With r²SCAN+rVV10, we obtain for SnGa₂MgNa₄O₈ (space group P2/m, No. 10) a mass density of 4.90 g cm⁻³, a decomposition energy ΔE_d (compound minus competing phases) of 13 meV atom⁻¹ and a cohesive energy of 4.57 eV/atom.

With r2SCAN meta-GGA, we obtain for Ta₈Ir₈Sr₁₅KO₄₈ (space group R3, No. 146) a net magnetization of 0.00 μ_B/atom.

With HSE06 hybrid DFT, we obtain for SnInScHgS₆ (space group I4₁md, No. 109) a calculated VBM–CBM gap of 1.95 eV.

Calculations on the (010) face of Ba₂GeSiN₄ (space group Cmc2₁, No. 36) with r2SCAN meta-GGA (remark: on (010), next to Ba and N) yield a r2SCAN H₂* dissociation barrier of 0.04 eV, a r2SCAN transition-state energy for H₂ dissociation of -0.07 eV and an E_ads(dissociated H₂, adjacent fragments, r2SCAN) of -0.43 eV.